Simulation summary

wurtzite BeO, Ga_Be defect, defect charge of +1 / r2SCAN + T-matrix (remark: not checked against measurements; the defect's scattering is probably a little low; a weak resonance can come from the cell's size) / resonant phonon-scattering frequency: 5.1 THz
the aqueous cleavage of the Si-N bond of Si(OH)3-NH2 (a cluster model of silicon nitride) by OH⁻ with N(CH3)4⁺, 3 further explicit waters, etchant at 1 mol/L, its parts already together, associative path / PBE0-D3(BJ)/SMD//B3LYP-D4 (remark: this method missed its lab check) / Gibbs energy of the product complex relative to the separated reactants (25 °C): -61.2 kJ/mol
cubic LiMgPdSb (F-43m), DFT-r2SCAN optimised crystal structure / LAK (remark: the lattice has imaginary phonons at 295 K in one or more functionals) / product ρλ of resistivity and mean free path (constant mean free path): 57.2 ×10⁻¹⁶ Ω m²
PtCl adspecies on the Si-terminated (011) surface of PtSi (cell axes b < a < c) / rev-vdW-DF2 / net Bader charge on the adsorbate: -0.93 e / work function change on adsorption (one adsorbate per 1.58 nm²): 0.50 eV / highest harmonic wavenumber of the adsorbate: 356 cm-1
isolated neutral Co–Au atom pair, zero of energy at infinitely separated atoms, lowest electronic state obtained / scalar-relativistic ωB97M-V (remark: not checked against measurements) / interaction energy (1.4 Å apart): 26.76 eV / interaction energy (1.5 Å apart): 16.78 eV / interaction energy (1.6 Å apart): 10.23 eV / interaction energy (1.8 Å apart): 2.847 eV / interaction energy (2 Å apart): -0.321 eV / interaction energy (2.2 Å apart): -1.482 eV
polar orthorhombic (Pca21) Hf0.5Zr0.5O2, (011) film at -1% biaxial strain, one quasi-random Hf16Zr16O64 cell, single domain, axis 1 the long one and 3 along the polarization as counted from fluorite / r2SCAN (remark: not checked against measurements) / piezoelectric constant d33,f of a clamped film (along its normal): -1.23 pm/V
amorphous 1:1:2 indium-gallium-zinc oxide, In atom (bonded to 4 O at 2.03 to 2.09 Å), pristine structure from quench run 4 / r2SCAN (remark: such values missed their lab check, which had only other elements; a learned potential made the glass) / quadrupole coupling C_Q of ¹¹⁵In: 123 MHz / field-gradient asymmetry η: 0.45
amorphous In-Ga-Zn oxide (In:Ga:Zn = 5:1:6), O atom (bonded to 1 In, 2 Ga and 1 Zn; 3.96 Å from the defect) at interstitial H (charge -1; as a hydroxyl; nearest metals Zn at 2.3 Å, Zn at 2.4 Å, In at 2.7 Å, In at 2.7 Å and In at 3.1 Å) / r2SCAN (remark: not checked against measurements; a learned potential made the glass; metals trap two of the electrons, and in HSE06 such forms are almost never as stable as charge +1; includes a lasting rearrangement of the glass; without the cell's charged background, about 0.2 eV higher per unit of positive charge; with the core hole its sign may differ) / initial-state O 1s binding-energy shift (relative to its element's mean in the defect-free film): 0.84 eV / initial-state O 1s binding-energy shift (relative to the same atom without the defect): 0.05 eV
gas-phase dissociative ionization e⁻ + AlMe(OiPr) → AlMe + OiPr⁺ (rearranged) + 2 e⁻ / ωB97M-V//ωB97X-D3(BJ) (remark: not checked against measurements) / thermochemical threshold energy at 0 K: 8.83 eV
InGaZnO4 (R3m) containing 1.4×10²¹ cm⁻³ of Al_Zn defects (11.1% of Zn sites), periodically doped crystal, Ga and Zn segregated by layer, neutral dopants, cell held at the pristine r2SCAN size and shape, no spin-orbit interaction / LAK on r2SCAN geometries (remark: the same calculation in HSE06 missed its lab check) / theoretical change in the band gap on doping (between the host-like band edges): 0.109 eV
isolated neutral N–Pt atom pair, collision: head-on, energy: CM frame, electronic state: lowest found / scalar-relativistic Hartree-Fock (remark: not checked against measurements; lacks spin-orbit coupling, which matters here) / distance of closest approach (at 3 eV): 1.456 Å / distance of closest approach (at 10 eV): 1.269 Å / distance of closest approach (at 30 eV): 1.083 Å / distance of closest approach (at 100 eV): 0.864 Å
second transition state in the aqueous cleavage of the P-O bond of PO(OH)2-OPO(OH)2 (a cluster model of phosphosilicate glass) by HF2⁻, 3 further explicit waters, etchant at 1 mol/L, associative path; at this point: H transfer / ωB97M-V/SMD//B3LYP-D4 / P-O Wiberg bond order (bond to the leaving group): 0.52 / intrinsic atomic orbital charge on the central P: 2.26 e / intrinsic atomic orbital charge on the leaving O: -0.98 e